Simulation summary

At the DFT-r2SCAN level, chalcopyrite CuAlS₂ shows an effective hole mass mh* along the direction of largest mass of 1.93 m0, a hole density-of-states effective mass of 1.52 m0, an energy separation between the highest and second-highest valence bands at the VBM k-point of 0.17 eV and a minimum splitting between the top two valence bands near the VBM of 0.09 eV. As measured, CuAlS2 (I-42d) has a hole mass of 1.1 m_e (single crystal, heavy holes, topmost valence band V1, from exciton translation mass 1.0-1.3, exciton reflectivity analysis).